DFT results

formula & space group & system & method & remark & result \\
\hline
fluorite-type nickel disilicide & Fm-3m, No. 225 & hydrogen interstitial migration & r2SCAN meta-GGA & The final single points moved r2SCAN's barrier by +0.24 eV, so it depends on the k-points, or on which electronic state a run finds & migration barrier for 3D percolation 0.31 eV \\
Mg2SeS & P3m1 & Al on Mg's site, site 1b at 1/3 2/3 0.48 & r2SCAN with HSE06 band edges & further charges may be stable & unpaired-electron count n_unp at a net charge of +1 0.00; unpaired-electron count n_unp at a net charge of 0 1 \\